| Crystal | Case | Method | Remark | Result |
|---|---|---|---|---|
| gas-phase reaction TaCl4(NC4H8) → TaCl4 + NC4H8 | NC4H8: pyrrolidino | CCSD(T)//PBE0-D3(BJ) | not checked against measurements | bond dissociation enthalpy at 298 K 326.6 kJ/mol |
| the gas-phase reaction SiH2Br2 → SiH2Br + Br | - | ωB97M(2)//PBE0-D3(BJ) | - | bond dissociation enthalpy at 298 K 387.2 kJ/mol |
| gas-phase reaction SiH3(OSiH3) → SiH2(OSiH3) + H | - | ωB97M-V//PBE0-D3(BJ) | - | bond dissociation enthalpy at 298 K 391.2 kJ/mol; Gibbs energy of reaction at 298 K and 1 bar 353 kJ/mol; Gibbs energy of reaction at 500 K and 1 bar 326 kJ/mol; Gibbs energy of reaction at 700 K and 1 bar 298 kJ/mol |
| the gas-phase reaction SiCp(OMe)3 → Si(OMe)3 + Cp | - | CCSD(T)//PBE0-D3(BJ) | not checked against measurements | bond dissociation enthalpy at 298 K 338.1 kJ/mol |
| gas-phase reaction MoCl5(NH2Me) → MoCl5 + MeNH2 | - | CCSD(T)//PBE0-D3(BJ) | - | bond dissociation enthalpy at 298 K 123.9 kJ/mol |
| the gas-phase reaction Mg(acac)2(NH3) → Mg(acac)2 + NH3 | acac: acetylacetonato | CCSD(T)//PBE0-D3(BJ) | not checked against measurements | bond dissociation enthalpy at 298 K 50.6 kJ/mol |
| the gas-phase reaction ZrF4(NMe3) → ZrF4 + NMe3 | - | ωB97M(2)//PBE0-D3(BJ) | not checked against measurements | bond dissociation enthalpy at 298 K 113.3 kJ/mol |
| gas-phase reaction Cu(iPrCp) → Cu + iPrCp | - | ωB97M(2)//PBE0-D3(BJ) | not checked against measurements | bond dissociation enthalpy at 298 K 241.8 kJ/mol |
| gas-phase reaction Al(allyl)Me2 → AlMe2 + allyl | - | r2SCAN-D4//PBE0-D3(BJ) | not checked against measurements | bond dissociation enthalpy at 298 K 265.5 kJ/mol |
| gas-phase reaction SiEt(NMe2)3 → SiEt(NMe2)2 + NMe2 | - | r2SCAN-D4//PBE0-D3(BJ) | not checked against measurements | bond dissociation enthalpy at 298 K 366.7 kJ/mol |
| gas-phase reaction Zr(nPr)(NMe2)3 → Zr(NMe2)3 + nPr | - | ωB97M-V//PBE0-D3(BJ) | not checked against measurements | bond dissociation enthalpy at 298 K 294.8 kJ/mol; Gibbs energy of reaction at 298 K and 1 bar 238 kJ/mol; Gibbs energy of reaction at 500 K and 1 bar 198 kJ/mol; Gibbs energy of reaction at 700 K and 1 bar 158 kJ/mol |
| gas-phase reaction IrCp(C4H6) → IrCp + butadiene | C4H6: butadiene | ωB97M(2)//PBE0-D3(BJ) | not checked against measurements | bond dissociation enthalpy at 298 K 492.3 kJ/mol |
| the gas-phase reaction Sb(SiMe3)3 → Sb(SiMe3)2 + SiMe3 | - | ωB97M(2)//PBE0-D3(BJ) | - | bond dissociation enthalpy at 298 K 276.5 kJ/mol |
| the gas-phase reaction Ti(NMe2)4(SMe2) → Ti(NMe2)4 + Me2S | - | ωB97M(2)//PBE0-D3(BJ) | not checked against measurements; a ligand is only loosely held | bond dissociation enthalpy at 298 K 17.4 kJ/mol |
| the gas-phase reaction GeMe3(vinyl) → GeMe3 + vinyl | - | CCSD(T)//PBE0-D3(BJ) | not checked against measurements | bond dissociation enthalpy at 298 K 373.7 kJ/mol |
| gas-phase reaction WF4(OH)2 → WF3(OH)2 + F | - | ωB97M(2)//PBE0-D3(BJ) | - | bond dissociation enthalpy at 298 K 451.2 kJ/mol |
| gas-phase reaction AlMe2I → AlMeI + Me | - | ωB97M-V//PBE0-D3(BJ) | not checked against measurements | bond dissociation enthalpy at 298 K 349.2 kJ/mol; Gibbs energy of reaction at 298 K and 1 bar 305 kJ/mol; Gibbs energy of reaction at 500 K and 1 bar 273 kJ/mol; Gibbs energy of reaction at 700 K and 1 bar 242 kJ/mol |
| gas-phase reaction ZnCl2(NCMe) → ZnCl2 + MeCN | NCMe: acetonitrile | CCSD(T)//PBE0-D3(BJ) | not checked against measurements | bond dissociation enthalpy at 298 K 61.9 kJ/mol |
| the gas-phase reaction Ta(NtBu)Et3 → Ta(NtBu)Et2 + Et | - | r2SCAN-D4//PBE0-D3(BJ) | - | bond dissociation enthalpy at 298 K 285.9 kJ/mol |
| gas-phase reaction GaMe2(dmp) → GaMe2 + dmp | dmp: 3-dimethylaminopropyl | r2SCAN-D4//PBE0-D3(BJ) | not checked against measurements | bond dissociation enthalpy at 298 K 349.9 kJ/mol |
| gas-phase reaction SiBr2 → SiBr + Br | - | ωB97M-V//PBE0-D3(BJ) | - | bond dissociation enthalpy at 298 K 359.3 kJ/mol; Gibbs energy of reaction at 298 K and 1 bar 324 kJ/mol; Gibbs energy of reaction at 500 K and 1 bar 300 kJ/mol; Gibbs energy of reaction at 700 K and 1 bar 275 kJ/mol |
| gas-phase reaction Fe(CO)3 → Fe(CO)2 + CO | - | ωB97M(2)//PBE0-D3(BJ) | this method missed its lab check | bond dissociation enthalpy at 298 K 187.5 kJ/mol |
| gas-phase reaction SiCl3(OH) → SiCl3 + OH | - | r2SCAN-D4//PBE0-D3(BJ) | not checked against measurements | bond dissociation enthalpy at 298 K 514.5 kJ/mol |
| the gas-phase reaction TiEt(NMe2)3 → TiEt(NMe2)2 + NMe2 | - | PBE0-D3(BJ) | not checked against measurements | bond dissociation enthalpy at 298 K 327.2 kJ/mol; reaction entropy at 298 K and 1 bar 204 J/(mol K) |
| gas-phase reaction GaH3(OMe2) → GaH3 + Me2O | - | PBE0-D3(BJ) | this method missed its lab check | bond dissociation enthalpy at 298 K 60.7 kJ/mol; reaction entropy at 298 K and 1 bar 129 J/(mol K) |
| gas-phase reaction Si(NH2)2(NMe2)2 → Si(NH2)(NMe2)2 + NH2 | - | PBE0-D3(BJ) | not checked against measurements | bond dissociation enthalpy at 298 K 446.9 kJ/mol; reaction entropy at 298 K and 1 bar 195 J/(mol K) |
| gas-phase reaction RhCp(C2H4)2 → RhCp(C2H4) + C2H4 | - | ωB97M-V//PBE0-D3(BJ) | not checked against measurements | bond dissociation enthalpy at 298 K 158.0 kJ/mol; Gibbs energy of reaction at 298 K and 1 bar 111 kJ/mol; Gibbs energy of reaction at 500 K and 1 bar 78 kJ/mol; Gibbs energy of reaction at 700 K and 1 bar 46 kJ/mol |
| the gas-phase reaction Ti(NMe2)(OiPr)3 → Ti(NMe2)(OiPr)2 + OiPr | - | ωB97M-V//PBE0-D3(BJ) | not checked against measurements; unsure, as CCSD(T) disagrees | bond dissociation enthalpy at 298 K 398.8 kJ/mol; Gibbs energy of reaction at 298 K and 1 bar 339 kJ/mol; Gibbs energy of reaction at 500 K and 1 bar 296 kJ/mol; Gibbs energy of reaction at 700 K and 1 bar 253 kJ/mol |
| gas-phase reaction OsO → Os + O | - | r2SCAN-D4//PBE0-D3(BJ) | not checked against measurements; spin-orbit coupling is treated only roughly; a ground state's spin is unsure | bond dissociation enthalpy at 298 K 546.9 kJ/mol |
| gas-phase reaction Si(iPr)(NMe2)3 → Si(NMe2)3 + iPr | - | ωB97M(2)//PBE0-D3(BJ) | - | bond dissociation enthalpy at 298 K 362.0 kJ/mol |
| the gas-phase reaction Zn(CF3)Cl → ZnCl + CF3 | - | PBE0-D3(BJ) | the same calculation in ωB97M-V missed its lab check | bond dissociation enthalpy at 298 K 278.1 kJ/mol; reaction entropy at 298 K and 1 bar 164 J/(mol K) |
| gas-phase reaction GaCl2(NEt2) → GaCl2 + NEt2 | - | ωB97M(2)//PBE0-D3(BJ) | not checked against measurements | bond dissociation enthalpy at 298 K 317.4 kJ/mol |